First-principles data

Ti in fcc Rh (at the Σ3 (112)[1-10] STGB) (1.41 solute atoms per nm²) was studied in r2SCAN (remark: this method missed its lab check), where its E_seg at the most stable site (reference: most stable site in bulk Rh, negative = bound) equals -0.10 eV.